First-principles data

γ2′-AuCd, (010) top surface, current along [100], single crystal with fully diffuse surfaces / r2SCAN + a Boltzmann size-effect model (remark: not checked against measurements; its bulk resistivity comes from a calculation that missed its lab check) / ρ(295 K) of a square wire, w = h = 5 nm 26.0 micro-ohm cm / ρ(295 K) of a square wire, w = h = 10 nm 16.1 micro-ohm cm / ρ(295 K) of a square wire, w = h = 20 nm 11.2 micro-ohm cm
an isolated pair of neutral S and Ca atoms, lowest electronic state found, head-on collision, by centre-of-mass energy / scalar-relativistic MP2 (remark: not checked against measurements) / minimum interatomic separation R$_{min}$ in a collision at 3000 eV 0.2909 Å
wurtzite zinc monoxide, P$_\text{O}$, charge -1, atom: O with 4 Zn at 1.95 to 2.00 Å, 3.4 Å from the defect / DFT-r2SCAN / O Bader charge q (ground state) -1.28 e / defect-induced change in the Bader charge on oxygen -0.01 e
a single Mo adatom on Al(110) / DFT-PBEsol (remark: the same calculation in r2SCAN+rVV10 missed its lab check on metal adatoms; the adatom is metastable, as it's lower once it enters or rearranges the surface) / E$_{ads}$ (vs. isolated atom, negative = bound) -5.509 eV